First-principles data

amorphous Ga-Zn oxide (Ga:Zn = 1:2), O atom (neighbours Ga at 1.92 Å (which has 5 O), Zn at 1.93 Å (4 O), Zn at 1.95 Å (4 O), Zn at 2.39 Å (5 O)), defect-free, quenched sample 1, 1 eV broadening, energy scale calibrated to ZnO's measured peak
functional: r2SCAN with a full core hole
remark: not checked against measurements; a learned potential made the glass
peak cross-section of the O K-edge absorption (1st of 2 peaks): 1.17 Mb
peak cross-section of the O K-edge absorption (2nd of 2 peaks): 0.43 Mb

oxidation of the Si-Si bond of SiH(OH)$_2$-SiH$_3$ (Si cluster model) by H$_2$O$_2$(aq) with F⁻(aq), multi-step oxidation pathway, 3 extra explicit waters, 1 mol L⁻¹ pre-associated etchant
functional: ωB97M-V/C-PCM//B3LYP-D4
remark: this method missed its lab check
Gibbs energy barrier at 25 °C (largest rise from the reactants or any minimum reached first): 57.8 kJ/mol
log10 of the Eyring rate per bond in s⁻¹ (25 °C, 1 mol/L of preassociated etchant): 2.7

gallium aluminum phosphide (GaAl$_3$P$_4$) (P$\bar{4}$3m), $\mathrm{Ba_{Al}}$, chemically ordered alloy
functional: HSE06
distance from the Ba atom to its nearest neighbour, P (charge +2): 2.95 Å
displacement of the Ba atom from the lattice site (charge +2): 0.85 Å
distance from the Ba atom to its nearest neighbour, P (charge +1): 2.84 Å
displacement of the Ba atom from the lattice site (charge +1): 0.80 Å
distance from the Ba atom to its nearest neighbour, P (charge 0): 2.86 Å
displacement of the Ba atom from the lattice site (charge 0): 0.50 Å

gaseous SiH2(PMe3), name: dihydrido(trimethylphosphine)silicon
functional: binary-encounter-Bethe (BEB) theory on Hartree-Fock orbitals with an ωB97M-V threshold
remark: this method missed its lab check
peak total electron-impact ionization cross section: 16.8 Å²

hydrogen-covered AlN(0001), neutral As atom on N's site, 3/4-monolayer H on the top-layer atoms, 1.00 nm² in-plane cell
functional: r2SCAN+rVV10
remark: includes a rearrangement of the surface; its k-points omit Γ, so the gap may be too wide
calculated gap of the thin slab with its surface states (with As in the sixth atomic layer): 3.95 eV

zircon (ZrSiO$_4$), $\mathrm{Y_{Zr}}$, charge 0, spin 1/2, about C1 symmetry, nucleus: O with 1 Si at 1.64 Å and 2 Zr at 2.16 to 2.28 Å, 2.69 Å from the atom with the most spin
functional: r2SCAN on HSE06 geometries
remark: the defect's images may have set the spin's place
quadrupole coupling eQVzz/h of ¹⁷O: 3.04 MHz
net spin on the atom (in its Voronoi cell): 0.016 electrons

β-Ga2O3 (C2/m), N on O's site next to S on O's site, charge +3, on the O site with 3 Ga at 1.84 to 1.94 Å, atom: O with 1 S at 1.66 Å and 2 Ga at 1.93 to 2.26 Å, 1.7 Å from the defect
functional: r2SCAN
Bader charge of O (ground state): -1.22 e
change in the Bader charge of O (from the perfect crystal): 0.08 e

diamond cubic silicon, $\mathrm{C_{i}}$-$\mathrm{Bi_{Si}}$, μ$_{tot}$(q = +1) = 0 μB, μ$_{tot}$(q = 0) = 1 μB, q = 0 in a metastable atomic configuration
functional: HSE06
remark: such barriers missed their lab check, and real ones can be far lower
Marcus capture barrier (hole capture at charge 0): 0.56 eV

an extra Au atom in amorphous La2O3, charge +1, mean over cells' lowest sites
functional: r2SCAN
remark: a learned potential made the glass
Bader charge of Au: 0.23 e
net spin moment: 0.0 μB

rearranged form of bare monoclinic HfO2(001), then modified (added HCl: 0.9 per nm²), recoil ejection of Cl from the surface, kick along the outward normal to the Cl atom, which has 2 Cl-Hf bonds to the surface and lies 0.86 Å below the highest atom, 1.06 nm² cell at 0 K
functional: r2SCAN molecular dynamics
remark: not checked against measurements; the fragment may still share charge with the slab where its flight was stopped
threshold recoil energy: 6.87 eV
ratio of the threshold recoil energy to the frozen-atom removal energy: 1.16

grain-boundary diffusion of H along the Σ11 (113)[1$\bar{1}$0] symmetric tilt boundary of fcc Au
functional: PBEsol
remark: the same calculation in r2SCAN missed its lab check
energy of the substitutional H above the most stable state of H there: 0.44 eV
energy of the interstitial H above the most stable state of H there: 0.00 eV

amorphous indium-zinc oxide (1:2 In:Zn), In atom (bonded to 5 O at 2.07 to 2.35 Å), defect-free quenched configuration #4
functional: r2SCAN with semicore states
remark: such values missed their lab check, which had only other elements; a learned potential made the glass
quadrupole coupling C_Q of ¹¹⁵In: 243 MHz